Simulation summary

With HSE03, we obtain for orthorhombic BaSi2 in Pnma a calculated widest gap near the Fermi level of 1.141 eV and a calculated gap between filled and empty levels of 1.141 eV. Experiment gives it a band gap of 1.3 eV (orthorhombic BaSi2 type, 300 K, indirect).

With PBE, we obtain for a (11-20) slab of AgInTe2 in R3m (7.0 Å film) a surface energy of 0.20 J/m².

Calculations on CdMg4O5 in R-3m with PBE yield a volume of 10.4 Å³ per atom.

Calculations on In3Ga5P6AsSb in Cm with AM05 yield an energy of mixing from In8P6AsSb and Ga8P6AsSb in the Cm structure of 20.68 meV/atom.

With PBE, we obtain for WZ AlAs a lattice constant a of 4.045 Å, a lattice constant c of 6.646 Å, a density of 3.594 g/cm³, a mean distance to the nearest neighbour of 2.479 Å and a shortest distance between two atoms of 2.479 Å. Experimentally, AlAs (zincblende, F-43m) has a density of 3.7 g/cm³ (298 K).

Calculations on LiSbSe2 in P4/nmm with PBE+D3 yield a volume of 24.2 Å³ per atom.

With PBE, we obtain for Al12Ta in Im-3 (remark: without LO-TO splitting) a highest zone-center phonon frequency of 326 cm⁻¹.

Calculations on a neutral Li vacancy defect (v_Li) in FeLiP in P4/nmm (24-atom cell) with PBEsol yield a density of states within about 0.4 eV of the Fermi level of 0.710 states/eV per atom.

With PBE, we obtain for a (100) slab of MgS5Zn4 in I-4 (17.1 Å film) an electron affinity of 4.34 eV.

With LDA, we obtain for C2ScTa in R-3m a density of states within about 0.2 eV of the Fermi level of 0.151 states/eV per atom and a mean Fermi velocity of 5.779 10⁵ m/s.

Calculations on a (001) slab of AuGa in Pnma (6.5 Å film) with PBE yield a mean distance to the nearest neighbour of 2.632 Å, a distance between the film's outermost nuclei of 5.148 Å and a shortest distance between two atoms of 2.627 Å.

With PBE, we obtain for CaN2 in I4/mmm a density of states within about 0.4 eV of the Fermi level of 0.473 states/eV per atom.

With r2SCAN+D4, we obtain for a sheet of Bi3SbTe6 in Cm (2 layers) (remark: doubtful) an electron affinity of 4.27 eV.

With PBEsol, we obtain for CuBi2 in I4/mcm a formation energy of 0.16 eV per atom.

Calculations on Si3Ge5 in P-43m with GFN1-xTB (tight binding) yield a highest zone-centre vibration of the computed cell of 326.7 cm⁻¹ and an energy of mixing from Si and Ge in the Fd-3m structure of -48.10 meV/atom.

With PBEsol, we obtain for a (11-20) slab of ferroelectric LiNbO3 in R3c (7.6 Å film) a calculated smallest direct gap of 2.682 eV. As measured, bulk LiNbO3 (R3c) has a smallest direct gap of 3.8 eV (single crystal, optical absorption).